| formula | space group | system | theory | remark | mean electron mass [electron masses] |
|---|---|---|---|---|---|
| Br$_{3}$F | Cmc2$_{1}$, orthorhombic | P = 6 GPa | optPBE-vdW | - | 0.35 |
| C$_{6}$H$_{4}$Br$_{2}$S | P2$_{1}$/c, monoclinic | P = 1.5 GPa | HSE06+D3 | doubtful | 3.11 |
| InBiSSe2 | P3m1 | - | r²SCAN+rVV10 | doubtful | 0.18 |
| BaB$_{2}$O$_{3}$F$_{2}$ | P31m, trigonal | - | rev-vdW-DF2 | doubtful | 0.51 |
| C$_{20}$H$_{16}$ | P$\bar{1}$, triclinic | - | TPSS | doubtful | 5.77 |
| Sc$_{3}$IrO$_{6}$ | R$\bar{3}$, rhombohedral | under biaxial strain of -1% in the (0001) plane | DFT-PBEsol | - | 2.58 |
| Zn$_{3}$Se$_{2}$S | Pm, monoclinic | - | DFT-PBEsol | - | 0.12 |
| GeSe$_{2}$ | P4$_{1}$2$_{1}$2, tetragonal | under +1.5% shear between [100] and [001] | DFT-r2SCAN | - | 0.57 |